RPBE on rescaled r²SCAN geometries run on TaN (space group P-6m2), I trapped at a vacancy of N (remark: not checked against measurements; the small cell strains the interstitial, raising its energy; the small cell strains the trapped impurity, raising its energy) finished: log10 of the vacancies per host atom needed to trap half of the I (100 °C) = -103.2, log10 of the vacancies per host atom needed to trap half of the I (400 °C) = -57.0, log10 of the vacancies per host atom needed to trap half of the I (800 °C) = -35.6